* gas-phase reaction [Au(Me-amd)]2 → 2 Au(Me-amd), Me-amd: N,N'-dimethylacetamidinato: ωB97M(2)//PBE0-D3(BJ) (remark: not checked against measurements) dissociation enthalpy at 298 K 499.9 kJ/mol
* gas-phase reaction [In(NHMe)3]2 → 2 In(NHMe)3: r2SCAN-D4//PBE0-D3(BJ) (remark: not checked against measurements) dissociation enthalpy at 298 K 197.7 kJ/mol
* the gas-phase reaction [Cu(OtBu)]2 → 2 Cu(OtBu): PBE0-D3(BJ) (remark: not checked against measurements) dissociation enthalpy at 298 K 224.5 kJ/mol, entropy change of the reaction at 298 K and 1 bar 190 J/(mol K)
* gas-phase reaction [CaF2]2 → 2 CaF2: ωB97M-V//PBE0-D3(BJ) (remark: not checked against measurements) dissociation enthalpy at 298 K 269.3 kJ/mol, G(products) − G(reactants) at 298 K and 1 bar 216 kJ/mol, G(products) − G(reactants) at 500 K and 1 bar 180 kJ/mol, G(products) − G(reactants) at 700 K and 1 bar 147 kJ/mol
* gas-phase reaction [AlI3]2 → 2 AlI3: PBE0-D3(BJ) dissociation enthalpy at 298 K 116.2 kJ/mol, entropy change of the reaction at 298 K and 1 bar 180 J/(mol K)
* gas-phase reaction [TiMe4]2 → 2 TiMe4: CCSD(T)//PBE0-D3(BJ) (remark: not checked against measurements) dissociation enthalpy at 298 K 35.4 kJ/mol
* the gas-phase reaction Cu4I4 → 4 CuI: rev-vdW-DF2//PBE0-D3(BJ) (remark: not checked against measurements) enthalpy of dissociation at 298 K 683.8 kJ/mol
* gas-phase reaction [InMe2(NH2)]2 → 2 InMe2(NH2): ωB97M(2)//PBE0-D3(BJ) (remark: not checked against measurements) dissociation enthalpy at 298 K 208.6 kJ/mol
* gas-phase reaction [ZnH(NH2)]2 → 2 ZnH(NH2): r2SCAN-D4//PBE0-D3(BJ) (remark: not checked against measurements) dissociation enthalpy at 298 K 134.9 kJ/mol
* the gas-phase reaction [Ga(OiPr)]2 → 2 Ga(OiPr): CCSD(T)//PBE0-D3(BJ) (remark: not checked against measurements) dissociation enthalpy at 298 K 126.8 kJ/mol
* gas-phase reaction [Sc(iBu)3]2 → 2 Sc(iBu)3: ωB97M-V//PBE0-D3(BJ) (remark: not checked against measurements) dissociation enthalpy at 298 K 191.0 kJ/mol, G(products) − G(reactants) at 298 K and 1 bar 125 kJ/mol, G(products) − G(reactants) at 500 K and 1 bar 77 kJ/mol, G(products) − G(reactants) at 700 K and 1 bar 30 kJ/mol
* gas-phase reaction [BH2(OEt)]2 → 2 BH2(OEt): CCSD(T)//PBE0-D3(BJ) (remark: not checked against measurements) dissociation enthalpy at 298 K 50.4 kJ/mol
* gas-phase reaction [PbH2]2 → 2 PbH2: PBE0-D3(BJ) (remark: not checked against measurements) dissociation enthalpy at 298 K 145.3 kJ/mol, entropy change of the reaction at 298 K and 1 bar 149 J/(mol K)
* gas-phase reaction [Cd(NH2)2]2 → 2 Cd(NH2)2: ωB97M-V//PBE0-D3(BJ) (remark: not checked against measurements) dissociation enthalpy at 298 K 127.1 kJ/mol, G(products) − G(reactants) at 298 K and 1 bar 75 kJ/mol, G(products) − G(reactants) at 500 K and 1 bar 38 kJ/mol, G(products) − G(reactants) at 700 K and 1 bar 0.0 kJ/mol
* the gas-phase reaction Zr2I8 → 2 ZrI4: rev-vdW-DF2//PBE0-D3(BJ) (remark: not checked against measurements) enthalpy of dissociation at 298 K 19.9 kJ/mol
* the gas-phase reaction [MoH4]2 → 2 MoH4: ωB97M(2)//PBE0-D3(BJ) (remark: not checked against measurements; far from the other functionals) dissociation enthalpy at 298 K 269.9 kJ/mol